| Crystal | Space group | Case | Functional | Remark | ΔE_sub [eV] |
|---|---|---|---|---|---|
| LaAgIn5 | P4/mmm | Sr substituting for La, 1 in 4 | GGA-PBEsol | - | 0.71 |
| La3CoBi | I4/mcm | Sn substituting for Bi, 1 in 6 | r2SCAN+SOC | - | 0.18 |
| AuSnSb | P2_13, #198 | Ge-for-Sb substitution (Ge_Sb), 1 of 8 replaced | r²SCAN | - | 0.49 |
| RbLiMoO4 | Cc, #9 | Cd-for-Li substitution (Cd_Li), 1 of 4 replaced | r2SCAN+D3(BJ)-ATM | doubtful: it includes the strain energy of another functional's geometry | 4.14 |
| benitoite-type BaSi4O9 | - | S-for-O substitution (S_O) (3-fold site), 1 of 18 replaced | GGA-PBEsol | - | 4.07 |
| Cu2ZnGeTe4 | I-4, #82 | Sn-for-Cu substitution (Sn_Cu) (site 1 of 2), 1 of 10 replaced | r²SCAN | - | 1.75 |
| Nb2CN | P-6m2, #187 | Cl-for-C substitution (Cl_C), 1 of 8 replaced | GGA-PBEsol | - | 2.59 |
| Ti2NbSn | Fm-3m, #225 | Al-for-Sn substitution (Al_Sn), 1 of 8 replaced | PET-OMAD-S (machine-learned potential) | - | 0.21 |
| β-SeO2 | - | H-for-O substitution (H_O) (site 3 of 3), 1 of 16 replaced | DFT-LDA | doubtful: it includes the strain energy of another functional's geometry | 2.52 |
| Cd2Zn4SeTe5 | P1, #1 | Sb-for-Zn substitution (Sb_Zn) (site 1 of 4), 1 of 8 replaced | r2SCAN+D4+SOC | - | 2.52 |
| Sn2Ge2Si3 | P1, #1 | As-for-Si substitution (As_Si) (site 5 of 6), 1 of 12 replaced | HSE | doubtful: it includes the strain energy of another functional's geometry | 0.44 |
| CaMg8Y3 | P3m1, #156 | Ti-for-Y substitution (Ti_Y) (next to 3 Ca, 12 Mg and 1 Y), 1 of 9 replaced | HSE | - | 1.33 |
| MnRh2Ga | P4/mmm, #123 | Li-for-Ga substitution (Li_Ga), 1 of 8 replaced | r²SCAN | - | 1.42 |
| α-PbO2 | Pbcn, #60 | Si-for-Pb substitution (Si_Pb), 1 of 8 replaced | DFT-LDA | doubtful: it includes the strain energy of another functional's geometry | -4.79 |
| Ni5SnGe | P4/mmm, #123 | As-for-Ge substitution (As_Ge), 1 of 4 replaced | PET-MAD-S 1.6 (machine-learned potential) | - | -0.43 |
| ZrCo2Zn | P4/mmm | Hg substituting for Zn, 1 in 8 | BEEF-vdW | doubtful: it includes the strain energy of another functional's geometry | 1.28 |
| SrCu2SnSb2 | P-3m1, #164 | Ge-for-Sb substitution (Ge_Sb), 1 of 8 replaced | GGA-PBEsol | - | 0.41 |
| tau-MnAl | P4/mmm, #123 | W-for-Mn substitution (W_Mn), 1 of 16 replaced | MACE-MPA-0 (machine-learned potential) | doubtful: it relaxed to a cell whose proportions differ from the given one's by over 8% | 1.13 |
| KNaS | Pnma, #62 | I-for-S substitution (I_S), 1 of 8 replaced | HSE | - | 1.97 |
| WC-type NbN | - | Re-for-Nb substitution (Re_Nb), 1 of 18 replaced | HSE | doubtful: it includes the strain energy of another functional's geometry | 3.40 |
| YSi2 | P6/mmm | Mg substituting for Si, 1 in 16 | PET-OMat-S (machine-learned potential) | - | 0.24 |
| MoIr2Rh | Cmcm, #63 | Cu-for-Rh substitution (Cu_Rh), 1 of 8 replaced | vdW-DF-cx | doubtful: it includes the strain energy of another functional's geometry | 1.11 |
| Mg2Si | Pnma | Pb substituting for Mg (12-fold site), 1 in 16 | DFT-LDA | doubtful: it includes the strain energy of another functional's geometry | 0.90 |
| ordered Hf0.5Zr0.5In0.5Al0.5 | P4mm, #99 | Fe-for-Al substitution (Fe_Al), 1 of 8 replaced | r²SCAN | - | 1.06 |